Calculated properties

[PET-MAD-S 1.6 (machine-learned potential)] BiSc2Ga3N6 (P3m1): formation energy = -0.6 eV per atom
[DFT (PBEsol)] MgSb2TiS6 (R3): formation energy = -0.8 eV per atom
[r²SCAN+rVV10] Sr2AlNbO6 (P4/mmm) (remark: doubtful: it includes the strain energy of another functional's geometry): formation energy = -3.3 eV per atom
[PBE+D3+SOC] KSrI3 (P4/mbm) (remark: doubtful: it includes the strain energy of another functional's geometry): formation energy = -2.0 eV per atom